Computed values

oxygen-vacancy–nitrogen complex near the interface of an amorphous HfO2 film on amorphous In2O3, in the amorphous HfO2, 1.0 Å away from interface 1 by r²SCAN (remark: one site in one model; includes a wider rearrangement of the stack; the same calculation in HSE06 missed its lab check) -> thermodynamic transition level ε(+4/+2) relative to the valence band maximum of amorphous In2O3 1.01 eV, thermodynamic transition level ε(+2/-1) relative to the valence band maximum of amorphous In2O3 1.02 eV